{"compound": "Sn2Si4C5Ge", "space_group": "No. 156", "system": "-2% biaxial strain in the (0001) plane", "method": "rev-vdW-DF2", "density of states within about 0.4 eV of the Fermi level [states/eV per atom]": 0.142, "energy relative to the unstrained cell [meV/atom]": 14.23, "mean in-plane stress, positive in tension [GPa]": -8.369}
{"compound": "β-cobalt", "method": "PBEsol", "remark": "doubtful", "density of states within about 0.4 eV of the Fermi level [states/eV per atom]": 2.162}
{"compound": "AgGaS2", "space_group": "Amm2", "method": "r2SCAN", "density of states within about 0.4 eV of the Fermi level [states/eV per atom]": 0.216, "highest zone-centre vibration of the computed cell [cm⁻¹]": 299.3}
{"compound": "BiRuO3", "space_group": "No. 99", "method": "PBE", "density of states within about 0.4 eV of the Fermi level [states/eV per atom]": 0.542}
{"compound": "VCo2NiSi2", "space_group": "Pmc21", "system": "+2.4% biaxial strain in the (001) plane", "method": "PBE", "density of states within about 0.4 eV of the Fermi level [states/eV per atom]": 0.935, "spin polarisation near the Fermi level [%]": 15.31, "largest spin moment on one atom [μB]": 0.997, "mean in-plane stress, positive in tension [GPa]": 5.537}
{"compound": "Ba2AuGaCl8", "space_group": "No. 99", "method": "rev-vdW-DF2", "remark": "doubtful", "density of states within about 0.4 eV of the Fermi level [states/eV per atom]": 0.134}
{"compound": "W6C5", "space_group": "No. 12", "system": "+0.5% uniaxial strain along [100]", "method": "PBE", "density of states within about 0.4 eV of the Fermi level [states/eV per atom]": 0.351, "energy relative to the unstrained cell [meV/atom]": 0.438, "uniaxial stress, positive in tension [GPa]": 2.354}
{"compound": "Sn3Si3C4Ge2", "space_group": "P3m1", "system": "-4.5% uniaxial strain along [1-100], other dimensions held", "method": "LDA", "density of states within about 0.4 eV of the Fermi level [states/eV per atom]": 0.153}